DFT results

According to HSE, monoclinic Y2TlCl7 (Cm, No. 8) has a calculated band gap of 5.28 eV.
At the r2SCAN+rVV10 level, monoclinic CdAg2RaSb2 (P21/m, No. 11) shows a magnetic moment of 0.00 μB per atom.
According to r2SCAN+rVV10, tetragonal HgSeS2 (P-421m, No. 113) has a magnetic moment of 0.00 μB per atom.
At the PBE+D3 level, PICl6 (P1) shows a formation energy of -0.56 eV per atom.